First-principles data

Task: estimate the DFT-r2SCAN result for orthorhombic MnRu₂ [Cmcm, orthorhombic].
Answer: largest site-resolved magnetic moment 3.30 μ_B, saturation magnetisation μ_0M_s 0.00 T, absolute DOS spin polarization at EF 0.00 % and FM stabilisation energy against the most favourable competing order -174 meV per magnetic atom

Task: estimate the DFT-r2SCAN result for monoclinic BaZn₂S₃ [Cc, monoclinic].
Answer: atomic volume 23.3 Å3/atom

Task: estimate the DFT-r2SCAN result for tetragonal Cu₄MoO₅ [I-4, tetragonal].
Answer: atomic volume 13.6 Å3/atom

Q: What does r2SCAN+rVV10 give for a (116)-oriented chalcopyrite ZnSnAs₂ surface?
A: The surface energy σ is 0.87 J m⁻².

Q: What does DFT-PBEsol give for orthorhombic Cr₃GeC [Cmcm, orthorhombic]?
A: The atomic volume is 10.9 Å3/atom.

Task: estimate the DFT-r2SCAN result for CaScGaH2 [I4mm].
Answer: atomic volume 14.9 Å3/atom

Task: estimate the DFT-PBEsol result for tetragonal Sr₂CoN [I4/mcm, tetragonal].
Answer: modulus of elasticity in shear 29 GPa and elastic modulus 75 GPa

Q: What does r2SCAN+rVV10 give for tetragonal NaInTe₂ [I-42d, tetragonal]?
A: The compression modulus is 20 GPa.